| Crystal | Case | Functional | Remark | Result |
|---|---|---|---|---|
| β-Si3N4(0001) with 6.0 NH2 and 6.0 NH per nm² | surface N atom (bonded to 2 H and Si, and to Fe of the adsorbate; donating an H bond to N; level with the adsorbate-free surface's top heavy atom) beside the adsorbed product of the step Fe(CO)5 → Fe(CO)4* + CO, coverage 0.67 per nm² | r2SCAN+rVV10 | the product may have lower forms | r(N-H) 1.02 Å; r(N-Si) 1.79 Å; substrate–adsorbate bond distance d(N–Fe) 2.09 Å; d(H···N) of the donated H-bond 1.98 Å |
| hydroxylated anatase TiO2(001), with 4.7 terminal OH per nm² | N atom (bonded to H, C and N; donating an H bond to O) of intact adsorbed 1,2,4-triazole, coverage 0.78 per nm² | r2SCAN+rVV10 | the real surface's full reconstruction is left out | r(N-H) 1.03 Å; r(N-C) 1.33 Å; r(N-N) 1.35 Å; d(H···O) of the donated H-bond 1.80 Å; vertical position with respect to the top non-H surface atom prior to adsorption 1.2 Å |